Relaxed structures from a DFT study of SiHF2 adsorbed on Si-terminated Mo5Si3(110)

They can include metastable forms and reference structures, such as a clean host or a free molecule. Learned potentials proposed many of the starting structures, and made any amorphous part.

A slab (F2HMo30Si25), relaxed in rev-vdW-DF2 with the first 21 atoms held:
58
Lattice="10.0396 0 0 -0.743 10.012 0 0 0 22.5" pbc="T T F"
Si 9.141 0.834 6
Si 7.344 2.503 6
Si 5.547 4.172 6
Si 3.75 5.84 6
Si 1.953 7.509 6
Si 0.156 9.178 6
Mo 6.842 0.161 7.01
Mo 1.4 1.508 7.01
Mo 3.248 3.498 7.01
Mo 7.846 4.845 7.01
Mo -0.346 6.835 7.01
Mo 4.251 8.183 7.01
Si 4.121 0.834 7.129
Si 0.527 4.172 7.129
Si 6.973 7.509 7.129
Mo 8.93 2.409 8.058
Mo 5.758 2.597 8.058
Mo 5.335 5.746 8.058
Mo 2.164 5.935 8.058
Mo 1.741 9.083 8.058
Mo 8.61 9.272 8.058
Mo 5.002 0.013 9.427
Si 0.774 0.834 9.379
Si 7.465 0.837 9.378
Mo 3.237 1.651 9.427
Mo 1.407 3.35 9.419
Si 3.877 4.169 9.378
Si 7.23 4.182 9.402
Si 0.269 7.498 9.388
Si 3.625 7.509 9.379
Mo 6.088 8.326 9.419
Mo -0.362 4.993 9.455
Mo 7.858 6.683 9.455
Mo 8.922 2.441 10.738
Mo 5.756 2.595 10.718
Mo 5.368 5.74 10.738
Mo 2.143 5.92 10.725
Mo 1.737 9.079 10.719
Mo 8.597 9.25 10.725
Mo 6.825 0.128 11.723
Mo 1.398 1.512 11.733
Mo 3.217 3.478 11.723
Mo 4.255 8.181 11.733
Si 4.116 0.829 11.831
Si 0.548 4.147 11.809
Si 6.947 7.527 11.809
Mo -0.315 6.869 11.87
Mo 7.821 4.819 11.962
Si 9.132 0.831 12.73
Si 3.747 5.831 12.73
Si 7.305 2.43 12.778
Si 5.477 4.127 12.778
Si 1.99 7.509 12.773
Si 0.153 9.214 12.773
H 7.879 4.881 13.768
Si 8.992 6.077 14.04
F -0.111 5.233 15.046
F 8.085 6.948 15.05

A slab (F2HMo30Si25), relaxed in rev-vdW-DF2 with the first 21 atoms held:
58
Lattice="10.0396 0 0 -0.743 10.012 0 0 0 22.5" pbc="T T F"
Si 9.141 0.834 6
Si 7.344 2.503 6
Si 5.547 4.172 6
Si 3.75 5.84 6
Si 1.953 7.509 6
Si 0.156 9.178 6
Mo 6.842 0.161 7.01
Mo 1.4 1.508 7.01
Mo 3.248 3.498 7.01
Mo 7.846 4.845 7.01
Mo -0.346 6.835 7.01
Mo 4.251 8.183 7.01
Si 4.121 0.834 7.129
Si 0.527 4.172 7.129
Si 6.973 7.509 7.129
Mo 8.93 2.409 8.058
Mo 5.758 2.597 8.058
Mo 5.335 5.746 8.058
Mo 2.164 5.935 8.058
Mo 1.741 9.083 8.058
Mo 8.61 9.272 8.058
Mo 5.007 0.019 9.422
Si 0.785 0.845 9.38
Si 7.463 0.841 9.378
Mo 3.238 1.66 9.448
Mo 1.416 3.353 9.447
Si 3.868 4.166 9.401
Si 7.22 4.173 9.378
Mo -0.351 4.994 9.425
Mo 7.862 6.697 9.428
Si 0.287 7.504 9.378
Si 3.627 7.509 9.378
Mo 6.097 8.336 9.428
Mo 8.954 2.421 10.716
Mo 5.725 2.608 10.746
Mo 5.361 5.774 10.705
Mo 2.175 5.902 10.746
Mo 1.751 9.106 10.717
Mo 8.613 9.274 10.719
Mo 6.843 0.173 11.734
Mo 7.882 4.872 11.721
Mo -0.335 6.833 11.734
Mo 4.276 8.221 11.72
Si 4.138 0.822 11.811
Si 0.515 4.181 11.819
Si 6.983 7.522 11.844
Mo 1.391 1.496 11.851
Mo 3.26 3.514 11.87
Si 7.357 2.53 12.734
Si 1.977 7.526 12.735
Si 9.112 0.84 12.759
Si 5.605 4.245 12.764
Si 3.818 5.907 12.764
Si 0.161 9.149 12.763
Si 1.98 1.946 14.23
F 3.016 3.279 14.235
H 2.752 0.965 15.059
F 0.807 2.47 15.215
